Simulation summary

At the r2SCAN level, Ba$_2$ScGaO$_5$ (space group Imma) shows a volume of 15.3 Å³ per atom.
According to PBE, La$_2$Co (space group Pnnm) has a net magnetic moment of 0.00 μB per atom.
At the r2SCAN with independent particles and HSE06's gap, at long wavelengths level, Cu$_5$In$_2$Al$_3$O$_{10}$ (space group P$\bar{1}$) (gap: HSE06, wavelength: 589, thickness: 500) shows a long-wave refractive index by independent particles of 2.12 and a long-wave birefringence by independent particles of 0.229.
According to r2SCAN+U, scaled to measurement, Sr2CaTeO6 (space group P21/c) has an energy of Mn²⁺'s emission from r2SCAN+U of 2.24 eV.